First-principles data

## Sc5Ru4Cd (space group P4/mmm)
DFT (r2SCAN) results
ħω_p (intraband, unscreened): 5.51 eV
smallest eigenvalue of the unscreened plasma frequency tensor: 5.23 eV
energy of the lowest plasmon mode: 11.25 eV
solar absorptance at zero transmittance: 42 %
T_vis of a 10 nm film: 31 %
spectral width of the hyperbolic regime: 0.00 eV